* Cu2LiRbI4 [I222]: r2SCAN+rVV10 heat of formation -0.80 eV/atom
* SrTl2Bi [P4mm]: r2SCAN meta-GGA heat of formation -0.50 eV/atom
* LiBaPO4 [P31c]: r2SCAN meta-GGA heat of formation -2.93 eV/atom
* CoSiP3 [P2_1]: r2SCAN meta-GGA heat of formation -0.29 eV/atom
* Cd2Mg4Ba3As6 [P31m]: r2SCAN meta-GGA heat of formation -1.04 eV/atom
* Ho2Ni2AlB6 [Cmmm]: r2SCAN meta-GGA heat of formation -0.67 eV/atom
* Bi5AuNa4 [P4/mmm]: r2SCAN+rVV10 heat of formation -0.23 eV/atom
* Li2YInO4 [I-4m2]: r2SCAN meta-GGA heat of formation -2.52 eV/atom